DFT results

Compound & Case & Method & Remark & Result \\
\hline
vacant O site in amorphous InGaZnO$_{4}$ (270 K/ps quench) & sample #8, 168 atoms & DD-PBE0 + transition-state theory with r²SCAN prefactors & a learned potential made the glass; not checked against measurements; corrected for the glass's own relaxation & log₁₀ D$_{q}$ (cm² s⁻¹), q = +2, at 100 °C -19.2; log₁₀ D$_{q}$ (cm² s⁻¹), q = +2, at 200 °C -15.6; log₁₀ D$_{q}$ (cm² s⁻¹), q = +2, at 300 °C -13.2; log₁₀ D$_{q}$ (cm² s⁻¹), q = +2, at 400 °C -11.6 \\
silylated SiO$_{2}$ (α-cristobalite, (101) face) with 2.4 –OSi(CH₃)₃ and 2.4 residual OH per nm² & Hf atom (bonded to 4 F, and to O of the surface) of intact adsorbed HfF4, at a coverage of 0.61/nm² & r²SCAN ΔSCF on r²SCAN+rVV10 geometries & not checked against measurements; one of several forms of this termination; less sure for a transition metal in a compound & XPS chemical shift of Hf 4f7/2 vs. Hf bonded to 4 F in HfF$_{4}$(g) -2.17 eV; initial-state component of the Hf 4f7/2 binding energy shift with respect to Hf coordinated by 4 F atoms in gaseous HfF$_{4}$ -0.93 eV; Hf 4f7/2 core-level shift minus its initial-state part, relative to Hf bonded to 4 F in gas-phase HfF$_{4}$ -1.24 eV \\